Calculations on K₂SiS₄ (C2/m, No. 12) with HSE06 yield a computed smallest valence-to-conduction band separation at the same k-point of 3.48 eV and a computed band gap including spin-orbit coupling of 3.42 eV.
With r2SCAN, we obtain for RhNiLaCa (Amm2, No. 38) a plasma energy of 1.74 eV, a √⟨v_F²⟩ of 3.36 ×10⁵ m/s, a ρ·λ of 59.5 ×10⁻¹⁶ Ω m², a minimum plasma frequency of 1.28 eV, a largest principal value of ωp of 2.24 eV and a product of resistivity and electron mean free path along the most favourable axis of 40.2 ×10⁻¹⁶ Ω m².
With r2SCAN, we obtain for MnPuO4(OH)2 (Cm) a formation energy from the elements of -1.87 eV per atom.
With r2SCAN, we obtain for PtNi₂ (Immm, No. 71) a V/N of 12.3 Å³ per atom.